Simulation summary

amorphous SiO2 with 4.1 OH per nm², PCl3 adsorbed, 1.45 nm² cell, gas at 10 Pa | transition-state theory on HSE06-D3(BJ)//r²SCAN+rVV10 (remark: not checked against measurements; one patch of a glass that a learned potential made; the slab has a lower form) | base-10 logarithm of the equilibrium fractional coverage of the intact adsorbate at 250 °C, without reactions -5.5
clean Ru(0001) surface, tricarbonyl(2,3-dimethylbutadiene)ruthenium adsorbed on a full inhibitor layer of butylphosphonic acid (bound by BuPO3H2 → PC4H10O3* + ½ H2; 5.7 per nm²), less one molecule per cell,, 1.57 nm² cell, gas at 10 Pa | transition-state theory on rev-vdW-DF2//r²SCAN+rVV10 (remark: not checked against measurements; the reference layer relaxed to a lower form; with estimated vibrations) | base-10 logarithm of the equilibrium fractional coverage of the intact adsorbate at 250 °C, without reactions -11.9
clean W(110) surface, dichlorobis(cyclopentadienyl)hafnium adsorbed on a full inhibitor layer of aniline (bound by aniline → C6H6N* + ½ H2; 2.0 per nm²), less one molecule per cell,, 1.48 nm² cell, gas at 10 Pa | transition-state theory on optB88-vdW//r²SCAN+rVV10 (remark: not checked against measurements; with estimated vibrations) | base-10 logarithm of the equilibrium fractional coverage of the intact adsorbate at 250 °C, without reactions -0.8
a-Si₃N₄ with 4.3 NH₂/nm² and 4.3 NH/nm², tetrakis(dimethylamido)titanium adsorbed on a full inhibitor layer of acetylacetone (enol) (bound by Hacac + NH2* → C5H7O2* + NH3; 3.4 per nm²), 1.16 nm² cell, gas at 10 Pa | transition-state theory on HSE06-D3(BJ)//r²SCAN+rVV10 (remark: not checked against measurements; one patch of a glass that a learned potential made; the slab has a lower form; with estimated vibrations) | base-10 logarithm of the equilibrium fractional coverage of the intact adsorbate at 250 °C, without reactions -8.5